[Hf(C7H3NO4)(OH)2(H2O)2](aq), pentagonal bipyramidal, singlet, ligand bound by 2 carboxyl O and 1 ring N; ligand, in any protonation state: dipicolinate by ωB97M-V/SMD//B3LYP-D4 with no outer waters -> maximum hafnium–water bond order (Wiberg) 0.35
amorphous In-Ga oxide (In:Ga = 1:1), In atom (bonded to 5 O; 3.66 Å from the defect) at interstitial H (charge +1; as a hydroxyl; nearest metals In at 2.5 Å, Ga at 2.5 Å, Ga at 2.7 Å, Ga at 3.1 Å and Ga at 3.1 Å) by LAK on r2SCAN geometries (remark: such values missed their lab check, which had only other elements; a learned potential made the glass; includes a lasting rearrangement of the glass) -> ¹¹⁵In quadrupolar coupling constant C_Q 84 MHz
sulfur-doped P6₃mc InN with 2.78% substitution on the nitrogen sublattice (8.9×10²⁰ dopant atoms/cm³), without spin-orbit coupling, periodic arrangement of neutral dopant atoms, undoped bulk r2SCAN cell dimensions by DFT-r2SCAN (remark: the same calculation in HSE06 missed its lab check) -> EF − E_VBM 1.665 eV, optical band gap widening 1.756 eV, electron optical mass 0.426 m_0, bare plasma frequency ωp 1.70 eV
a single Ge adatom on bare InP(110) by transition-state theory on HSE06//r2SCAN+rVV10 with r2SCAN+rVV10's prefactor (remark: the same calculation in r2SCAN+rVV10 missed its lab check on barriers) -> hopping rate per path in the easiest direction at 25 °C 6.4e+06 s⁻¹, hopping rate per path in the easiest direction at 100 °C 8.8e+07 s⁻¹, hopping rate per path in the easiest direction at 250 °C 1.7e+09 s⁻¹, hopping rate per path in the easiest direction at 400 °C 9.1e+09 s⁻¹
amorphous SiO2/amorphous InGaZnO4 heterostructure, In atom (bonded to 6 O at 2.03 to 2.37 Å; 3.2 Å from the defect's centre; 1.8 Å into the amorphous InGaZnO4 from the interface) at a Ga vacancy with added H (charge -2; 3.0 Å into the amorphous InGaZnO4 from the interface) in a stack by r2SCAN ΔSCF on HSE06 geometries (remark: atoms' shifts narrowly missed their lab check; one small model of the interface; includes a wider rearrangement of the stack) -> In 3d chemical shift from the average binding energy in the bulk-like region of the amorphous InGaZnO4 in the absence of the defect -0.37 eV
monoclinic hafnium dioxide (#14), Ca(Hf)-Cu(i) complex, defect charge +2, electron spin 1/2, point symmetry ~C1 by r2SCAN on HSE06 geometries -> spin population summed over all Ca atoms 0.01 electrons, spin population summed over all Cu atoms 0.00 electrons, spin population summed over all Hf atoms -0.04 electrons, spin population summed over all O atoms 1.03 electrons
amorphous Y2Si2O7, one Kr atom, at one cell's bottleneck, in a ring of 4 Y, 1 Si and 5 O atoms, centred 1.51 Å from the nearest atom of the undisturbed glass, closest contact Kr to O 2.53 Å by rev-vdW-DF2 on r2SCAN+rVV10 geometries (remark: not checked against measurements; a learned potential made the glass; bonds of the glass change; counted from a lower form of the glass; a lower path may be missing) -> activation energy of permeability (peak of the lowest-barrier path across the glass, gas-phase reference) 4.58 eV, ETS − E_min for diffusion (TS: highest point of the easiest path through the glass, min: lowest-energy site) 3.51 eV
O vacancy defect near the interface of an amorphous SiO2 film with a β-Ga2O3(-201) substrate, 1.7 Å into the β-Ga2O3 from interface 1, total charge +2, reaction: H in the O vacancy + H on a nearby anion → the vacancy + H2 by DFT-HSE06 (remark: one path at one site in one model; not checked against measurements) -> reverse reaction barrier 0.63 eV